Crystal; Space group; System; Method; Remark; Result
bixbyite In2O3; Ia-3, no. 206; vacant indium site, charge 0, spin 1/2, on the In site with 6 O at a mean 2.19 Å, about C2 symmetry, nucleus: In with 6 O at 2.10 to 2.31 Å, 4.47 Å from the atom with the most spin, mean of 2 alike; DD-PBE0 on HSE06 geometries; -; "C_Q(¹¹⁵In) 183 MHz; Voronoi spin population of the atom 0.000 electrons"
InGaZnO4; P2/m, no. 10; iridium-on-gallium substitution, Ga and Zn ordered in rows, charge +3, spin 1/2, about Cs symmetry, nucleus: In with 6 O at 2.12 to 2.31 Å, 3.71 Å from the atom with the most spin, mean of 2 alike; DD-PBE0 on HSE06 geometries; the sign means little, as η is near 1; C_Q(¹¹⁵In) 169 MHz